Simulation summary

Within r²SCAN, an H atom (neighbours In at 1.84 Å (which has 4 O), In at 1.87 Å (4 O); nearest O at 2.40 and 2.58 Å) at interstitial H (charge -1; as H on metal; nearest metals In at 1.8 Å, In at 1.9 Å, Zn at 2.8 Å, Zn at 3.0 Å and Zn at 3.3 Å) in amorphous InGaZnO4 of low density (5.24 g/cm³) (remark: such values missed their lab check, which had only other elements; a learned potential made the glass; usually not the lowest form at this charge; includes a lasting rearrangement of the glass) is found to have a ²H QCC (C_Q) of 0.057 MHz and a quadrupolar asymmetry parameter η_Q of 0.45.
BuNH2 adsorbed on Ru(0001), with a quarter layer of O in hcp hollows (2×2) (coverage 0.99 per nm², intact) was studied in r2SCAN+rVV10, where its net QTAIM charge of the adsorbate equals 0.16 e and its ΔΦ_ads equals -1.04 eV.